Within r²SCAN, AlScN₂ (R3m) (at 3 GPa) is found to have a unit-cell edge length a of 3.239 Å, a c-axis lattice parameter of 16.18 Å, a crystallographic density D_x of 3.388 g/cm3, an avg. NN distance r_NN of 1.937 Å, a shortest Sc–neighbor distance in the first coordination shell of 2.033 Å and a maximum first-shell Sc–neighbour separation r_max of 2.131 Å.